bare TiN(100), bis(ethylbenzene)molybdenum adsorbed, 1.16 nm² cell by RPBE//r²SCAN+rVV10 (remark: not checked against measurements; a structure isn't fully relaxed) -> E_ads of the molecule (negative = bound) 0.67 eV
clean (0001) facet of Ru, tetrakis(dimethylamido)hafnium adsorbed on a full inhibitor layer of trimethoxy(propyl)silane (bound by Si(nPr)(OMe)3 → SiC6H15O3* + ½ H2; 1.9 per nm²), in-plane cell area 1.57 nm² by rev-vdW-DF2//r²SCAN+rVV10 (remark: not checked against measurements) -> E_ads of the molecule (negative = bound) -0.64 eV